Computed values

[GGA-PBEsol] scheelite ZrGeO4, vanadium substituting for Zr, on 1 of 8 sublattice sites: computed HOMO-LUMO energy gap ΔE_HL = 0.593 eV
[HSE] NaCl-type InAs, P substituting for As, on 1 of 16 sublattice sites: energy of substitution = 0.16 eV
[MS1] ZrPdIn2 (001) [No. 63], 10.4 Å thick layer: density of states within about 0.2 eV of the Fermi energy = 0.608 states/eV per atom
[LDA] TaAlSi, (0001)-oriented slab, approximately 11 Å thick: density of states within about 0.2 eV of the Fermi energy = 0.511 states/eV per atom